[r²SCAN] Ba7Sb3O2 [I4/mmm]: elongation of the equilibrium shape = 1, flatness of the equilibrium shape = 1.15, share of the equilibrium shape on its main form of face = 27 %, mean surface energy of the equilibrium shape = 0.42 J/m², formation energy of a 5 nm particle = -1.655 eV per atom, sphericity of the equilibrium shape = 0.93
[r²SCAN] Zr2TcOs [Fm-3m]: elongation of the equilibrium shape = 1, flatness of the equilibrium shape = 1, share of the equilibrium shape on its main form of face = 45 %, mean surface energy of the equilibrium shape = 2.584 J/m², formation energy of a 5 nm particle = -0.208 eV per atom, sphericity of the equilibrium shape = 0.98
[r²SCAN] Sc5Ge4 [Pnma]: elongation of the equilibrium shape = 1.02, flatness of the equilibrium shape = 1, share of the equilibrium shape on its main form of face = 24 %, mean surface energy of the equilibrium shape = 1.33 J/m², formation energy of a 5 nm particle = -0.722 eV per atom, sphericity of the equilibrium shape = 0.96
[r²SCAN] Ti3PdO [I4/mcm]: elongation of the equilibrium shape = 1.08, flatness of the equilibrium shape = 1, share of the equilibrium shape on its main form of face = 32 %, mean surface energy of the equilibrium shape = 2.023 J/m², formation energy of a 5 nm particle = -1.197 eV per atom, sphericity of the equilibrium shape = 0.98
[r²SCAN] Zr3NbN4 [Pm-3m]: elongation of the equilibrium shape = 1, flatness of the equilibrium shape = 1, mean surface energy of the equilibrium shape = 1.611 J/m², formation energy of a 5 nm particle = -1.550 eV per atom
[r²SCAN] Y2BiO2 [I4/mmm]: elongation of the equilibrium shape = 1, flatness of the equilibrium shape = 1.02, share of the equilibrium shape on its main form of face = 42 %, mean surface energy of the equilibrium shape = 0.87 J/m², formation energy of a 5 nm particle = -2.801 eV per atom, sphericity of the equilibrium shape = 0.92
[r2SCAN+rVV10] Zr7N8 [P-1]: elongation of the equilibrium shape = 1.02, flatness of the equilibrium shape = 1.04, share of the equilibrium shape on its main form of face = 28.4 %, mean surface energy of the equilibrium shape = 1.75 J/m², formation energy of a 5 nm particle = -1.760 eV per atom, sphericity of the equilibrium shape = 0.84
[r2SCAN+U] RbBa2Cr2F11 [I4/mmm]: elongation of the equilibrium shape = 1.13, flatness of the equilibrium shape = 1, share of the equilibrium shape on its main form of face = 66 %, mean surface energy of the equilibrium shape = 0.39 J/m², formation energy of a 5 nm particle = -3.494 eV per atom, sphericity of the equilibrium shape = 0.91
[r2SCAN+rVV10] CrB-type NbB [Cmcm]: elongation of the equilibrium shape = 1.03, flatness of the equilibrium shape = 1.05, share of the equilibrium shape on its main form of face = 35 %, mean surface energy of the equilibrium shape = 3.642 J/m², formation energy of a 5 nm particle = -0.540 eV per atom, sphericity of the equilibrium shape = 0.95
[r²SCAN] Sr2LaO3 [Immm]: elongation of the equilibrium shape = 1.02, flatness of the equilibrium shape = 1.01, share of the equilibrium shape on its main form of face = 28 %, mean surface energy of the equilibrium shape = 0.576 J/m², formation energy of a 5 nm particle = -2.864 eV per atom, sphericity of the equilibrium shape = 0.92
[r2SCAN+rVV10] Th5GeSe4 [Immm]: elongation of the equilibrium shape = 1.02, flatness of the equilibrium shape = 1.005, mean surface energy of the equilibrium shape = 0.92 J/m², formation energy of a 5 nm particle = -1.389 eV per atom, sphericity of the equilibrium shape = 0.82
[r2SCAN+rVV10] RbNa5Bi2 [P3m1]: elongation of the equilibrium shape = 1, flatness of the equilibrium shape = 1.54, share of the equilibrium shape on its main form of face = 54 %, mean surface energy of the equilibrium shape = 0.25 J/m², formation energy of a 5 nm particle = -0.394 eV per atom
[r²SCAN] YRuB2 [Pnma]: elongation of the equilibrium shape = 1.09, flatness of the equilibrium shape = 1.081, share of the equilibrium shape on its main form of face = 25 %, mean surface energy of the equilibrium shape = 1.99 J/m², formation energy of a 5 nm particle = -0.454 eV per atom, sphericity of the equilibrium shape = 0.95
[r²SCAN] Pu2O2Te [I4/mmm]: elongation of the equilibrium shape = 1, flatness of the equilibrium shape = 1.41, share of the equilibrium shape on its main form of face = 46 %, mean surface energy of the equilibrium shape = 0.708 J/m², formation energy of a 5 nm particle = -2.801 eV per atom, sphericity of the equilibrium shape = 0.91
[r2SCAN+rVV10] Ca5VO6 [C2/m]: elongation of the equilibrium shape = 1.004, flatness of the equilibrium shape = 1, share of the equilibrium shape on its main form of face = 67 %, mean surface energy of the equilibrium shape = 1.00 J/m², formation energy of a 5 nm particle = -2.981 eV per atom
[r2SCAN+rVV10] MgCd2ZnTe4 [I-4]: elongation of the equilibrium shape = 1.001, flatness of the equilibrium shape = 1, share of the equilibrium shape on its main form of face = 66 %, mean surface energy of the equilibrium shape = 0.41 J/m², formation energy of a 5 nm particle = -0.531 eV per atom, sphericity of the equilibrium shape = 0.90
[r²SCAN] TiCuIn [Cmcm]: elongation of the equilibrium shape = 1.1, flatness of the equilibrium shape = 1.11, mean surface energy of the equilibrium shape = 1.33 J/m², formation energy of a 5 nm particle = 0.008 eV per atom, sphericity of the equilibrium shape = 0.92
[r2SCAN+rVV10] Ce2SeS [P4/mmm]: elongation of the equilibrium shape = 1.04, flatness of the equilibrium shape = 1, mean surface energy of the equilibrium shape = 0.78 J/m², formation energy of a 5 nm particle = -2.031 eV per atom
[r²SCAN] CaZnF4 [I4_1/a]: elongation of the equilibrium shape = 1, flatness of the equilibrium shape = 1.09, share of the equilibrium shape on its main form of face = 36 %, mean surface energy of the equilibrium shape = 0.64 J/m², formation energy of a 5 nm particle = -3.341 eV per atom, sphericity of the equilibrium shape = 0.948
[r²SCAN] TiN: elongation of the equilibrium shape = 1, flatness of the equilibrium shape = 1, mean surface energy of the equilibrium shape = 1.52 J/m², formation energy of a 5 nm particle = -1.809 eV per atom
[r2SCAN+rVV10] Ca2YSe3 [P-3m1]: elongation of the equilibrium shape = 1.01, flatness of the equilibrium shape = 1, share of the equilibrium shape on its main form of face = 100 %, mean surface energy of the equilibrium shape = 0.639 J/m², formation energy of a 5 nm particle = -2.083 eV per atom, sphericity of the equilibrium shape = 0.81
[r2SCAN+rVV10] hexagonal WC [P-6m2]: elongation of the equilibrium shape = 1.19, flatness of the equilibrium shape = 1, share of the equilibrium shape on its main form of face = 32 %, mean surface energy of the equilibrium shape = 4.45 J/m², formation energy of a 5 nm particle = 0.153 eV per atom, sphericity of the equilibrium shape = 0.96; vs experiment: mean surface energy 2.8 J/m²
[r2SCAN+rVV10] BeCdGe2P4 [I-4]: elongation of the equilibrium shape = 1.16, flatness of the equilibrium shape = 1, share of the equilibrium shape on its main form of face = 33 %, mean surface energy of the equilibrium shape = 0.99 J/m², formation energy of a 5 nm particle = -0.054 eV per atom, sphericity of the equilibrium shape = 0.95
[r2SCAN+rVV10] Zn4SeS3 [P-43m]: elongation of the equilibrium shape = 1, flatness of the equilibrium shape = 1, share of the equilibrium shape on its main form of face = 99 %, mean surface energy of the equilibrium shape = 0.65 J/m², formation energy of a 5 nm particle = -0.823 eV per atom, sphericity of the equilibrium shape = 0.907